Computed values

magnesium hexafluorotitanate (MgTiF₆) (space group R-3) was studied in PBEsol, where its volume per atom equals 14.3 Å³ per atom.